Q: What does HSE give for Lu_Hf in monoclinic HfO2 (charge +1, spin 1, about C1 symmetry, nucleus: Hf with 7 O at 2.05 to 2.19 Å, 3.84 Å from the atom with the most spin) (remark: a lower, rearranged state exists; the isotropic part lacks core polarization)?
A: The ¹⁷⁷Hf HFC principal value Aii (lowest in magnitude) is -9.47 MHz, the intermediate-magnitude principal value of the ¹⁷⁷Hf hyperfine tensor is -10.2 MHz and the ¹⁷⁷Hf HFC principal value Aii (greatest in magnitude) is -10.9 MHz.